Computed values

Compound; Space group; Case; Functional; Remark; Electron effective mass [m_e]
W2SSe3; C2/m; -; rev-vdW-DF2; doubtful; 0.50
Pb2HfTiO6; P4/mmm; -; PBEsol+U; doubtful; 0.84
AgAlPt3O8; R3m; +2% biaxial strain in the (0001) plane; GGA-PBEsol; doubtful; 1.26
monoclinic MgZn2S3; Cc, monoclinic; +5.4% shear strain between [001] and [010]; GGA-PBEsol; -; 0.19
rhombohedral Rb2LiLuCl6; R-3m, rhombohedral; on the lattice of Cs2LiLuCl6; WC; -; 1.01
ZrSiO4; I41/a; on the lattice of ZrGeO4; LDA; -; 3.92
trigonal Al4TeSeS2; P3m1, trigonal; at 6 GPa; LAK; -; 0.63
monoclinic YSc4GaN6; Cm, monoclinic; -; GGA-PBEsol; -; 0.22